Simulation summary

Within optB88-vdW//rev-vdW-DF2, CH3CH2I(ads) → CH3CHI(ads) + H(ads) on Ir(111) at a PF3 precoverage of 2.9 nm⁻² (1.03 nm² cell) (remark: the same calculation in rev-vdW-DF2 missed its lab check on clean surfaces' barriers; any barrier to entering the layer is left out; further bonds break past the saddle) is found to have an apparent activation barrier, referenced to the gas-phase reactant of -0.24 eV.
Within B2GP-PLYP-D3(BJ)//ωB97X-D3(BJ), the gas-phase dissociative ionization e⁻ + Co(EtCp)F → Co(EtCp)⁺ + F + 2 e⁻ (remark: not checked against measurements) is found to have an Eth (thermochemical, 0 K) of 11.93 eV.
the gas-phase conversion of ZrHF3 to ZrH2F2 via protonolysis by H2 with release of HF was studied in CCSD(T)//ωB97X-D3(BJ) (remark: the same calculation in ωB97M-V missed its lab check on transition metals' reaction enthalpies), where its ΔH_rxn at 298 K equals 221.4 kJ mol⁻¹.
A B atom occupying a Si lattice site adjacent to a Si-on-Hf antisite defect in zircon-type hafnium(IV) silicate (charge -2, spin 1/2, about Cs symmetry, nucleus: Hf with 8 O at 2.10 to 2.32 Å, 3.34 Å from the atom with the most spin, mean of 2 alike) was studied in r²SCAN on HSE06 geometries (remark: the isotropic part lacks core polarization), where its isotropic component of the ¹⁷⁷Hf hyperfine tensor equals -2.48 MHz and its axial part (A∥ − A_iso)/2 of the ¹⁷⁷Hf hyperfine tensor equals -0.09 MHz.
The reaction PH2* → PH* + H* (decomposition of an adsorbed fragment; the group's H moves to a surface Ge atom that is two bonds from its site, and its P atom bonds to a surface Ge atom that is two bonds from its site) at the two atoms of one dimer (Ge-PH2 and Ge-H) on otherwise clean Ge(001)-2x1 strained in plane by +1.5% (2.64 nm² cell) was studied in transition-state theory on RPBE//r²SCAN+rVV10 (remark: r2SCAN+rVV10 missed its lab check on barriers; a state with two lone dangling bonds may have a lower, spin-polarized form; a structure isn't fully relaxed; its electronic state is in doubt; the path was followed in a higher electronic state), where its log₁₀ of the first-order rate constant for barrier crossing at 300 °C, in s⁻¹ equals 0.2, its log₁₀ of the first-order rate constant for barrier crossing at 400 °C, in s⁻¹ equals 2.0 and its log₁₀ of the first-order rate constant for barrier crossing at 500 °C, in s⁻¹ equals 3.4.
Within optB88-vdW//rev-vdW-DF2, the NbSi2(10-12) surface reaction Si3H8* → SiH3SiH2SiH2* + H* (Si-terminated slab, 13.7 at./nm² of preadsorbed Si) (1.53 nm² cell) (remark: the same calculation in rev-vdW-DF2 missed its lab check on clean surfaces' barriers; the layer has a lower arrangement that the search missed) is found to have an energy barrier for the surface reaction from the adsorbed initial state of 0.76 eV, a reverse barrier referenced to the products adsorbed separately of 1.73 eV and an apparent activation barrier, referenced to the gas-phase reactant of 0.05 eV.
Within HISS, a Sb atom occupying a La lattice site in hexagonal lanthanum sesquioxide (net spin 0 μB at charge +2 and 1 μB at charge +1, in a metastable form at charge +2) (remark: one charge is never the lowest (negative U); this method missed its lab check) is found to have a (2+/+) charge transition level above the VBM of 2.43 eV and a (2+/+) charge transition level below the CBM of 3.47 eV.
Within RPBE on r²SCAN geometries, vacancy-mediated Ti diffusion in Ta2AlC (P63/mmc, No. 194) (starting from Ti on Al's site and a vacancy of Al, whose lowest pair has Ti moved to Ta's site) (remark: not checked against measurements; activation energies built on it missed their lab check) is found to have a migration barrier within the (001) plane of 1.29 eV and a maximum saddle-point energy of the dopant-moving jumps, with the lowest dopant–vacancy pair as zero of 1.29 eV.
Within LAK on r²SCAN geometries, Mg-doped GaP (F-43m, 6.25% of Ga sites substituted, 1.5×10²¹ cm⁻³) (periodic array of neutral dopants, at the undoped r2SCAN lattice, no spin-orbit coupling) (remark: not checked against measurements) is found to have a VBM energy of the doped crystal relative to the pristine VBM, after alignment at the host cores of 0.103 eV, an unfolded spectral weight of the valence band maximum of 96 %, a magnesium character of the valence band edge of 0.8 %, a change in CBM energy due to doping, with the host atom cores as reference of 0.116 eV, a spectral weight retained by the conduction band edge of 96 % and a Mg share of the CB edge of 0.7 %.
The ligand transfer F* + SiBr4 → Br* + SiFBr3, which hands Br to a top Al atom (originally bonded to 5 F) on fivefold-coordinated site on the α-AlF3 (01-12) surface (1.92 nm² cell) was studied in r²SCAN+rVV10 (remark: not checked against measurements), where its adsorption energy before reaction (negative if bound) equals -0.75 eV and its reaction energy from the separated reactants to the adsorbed products, before desorption equals -0.52 eV.
An O atom (neighbours Ga at 1.90 Å (which has 4 O), Ga at 2.02 Å (5 O), In at 2.04 Å (4 O); 3.97 Å from the defect) at an O vacancy (charge +2; the missing O was bonded to 3 Ga; nearest metals Ga at 2.1 Å, Ga at 2.4 Å, Ga at 2.5 Å, In at 3.2 Å and Ga at 3.3 Å) in amorphous oxide of In and Ga in the atomic ratio 1:2 was studied in HSE06 on r²SCAN geometries (remark: such values missed their lab check; a learned potential made the glass), where its C_Q (e²qQ/h) of ¹⁷O equals 6.38 MHz and its η (EFG) equals 0.17.
adsorbed Mo(CH2CHCHCH2) on Mo(110) with preadsorbed O at 8.0 atoms/nm² (1.12 nm² cell) was studied in RPBE//rev-vdW-DF2 (remark: the same calculation in rev-vdW-DF2 missed its lab check on clean surfaces; it binds differently on the clean surface), where its shift in adsorption energy vs. the clean surface (positive if weaker) equals 1.20 eV.
A Zr atom (in C11H24N3Zr; bonded to 3 N and 5 C, and to O of the surface) of reacted ZrCp(NMe2)3 (turned into C11H24N3Zr (with H from the slab, on O)) on Si0.5Ge0.5(100) slab with one Si-bound OH and one Ge-bound H per dimer, alternating between the two sides of the row (coverage 0.82 per nm²) was studied in HSE06 ΔSCF on r²SCAN+rVV10 geometries (remark: not checked against measurements; one random arrangement of the alloy; other products may be lower; less sure, as electrons probably drifted into a level that the hole pulls down; less sure for a transition metal in a compound), where its Zr 3d5/2 chemical shift relative to Zr bonded to 3 N and 5 C in gaseous cyclopentadienyltris(dimethylamido)zirconium equals -0.26 eV.
Within DFT (r2SCAN), an In atom (with a share of the trapped electrons; neighbours O at 2.13, 2.16, 2.20 and 2.43 Å; nearest metal Zn at 2.80 Å; 2.62 Å from the defect) at interstitial H (charge -1; as a hydroxyl; nearest metals Zn at 2.3 Å, Zn at 2.4 Å, Ga at 2.6 Å, In at 2.6 Å and In at 3.0 Å) in amorphous oxide with a metal composition of In:Ga:Zn = 1:3:2 (remark: such values missed their lab check, which had only other elements; a learned potential made the glass; metals trap two of the electrons, and in HSE06 such forms are almost never as stable as charge +1) is found to have a ¹¹⁵In quadrupole coupling C_Q (eQV_zz/h) of -189 MHz and a η (EFG) of 0.84.
Within DFT (r2SCAN), ZrN (Fm-3m) (in hydrostatic tension) is found to have a strain energy at 0.8% mean linear strain of 5.5 meV atom⁻¹, a strain energy at 2% mean linear strain of 33.1 meV atom⁻¹, a strain energy at 4% mean linear strain of 124.7 meV atom⁻¹ and a strain energy at 6% mean linear strain of 263.6 meV atom⁻¹.
Within HSE06 on r²SCAN geometries, an O atom (bonded to 2 Ga and 1 Zn; 2.82 Å from the defect) at an O vacancy holding one H (charge +1; as H on metal; the missing O was bonded to 2 Ga and 2 Zn; nearest metals Zn at 1.9 Å, Ga at 1.9 Å, Zn at 2.4 Å, Ga at 2.4 Å and Zn at 3.4 Å) in amorphous oxide of Ga and Zn in the atomic ratio 2:1 (remark: such values missed their lab check; a learned potential made the glass) is found to have a C_Q (e²qQ/h) of ¹⁷O of 5.40 MHz.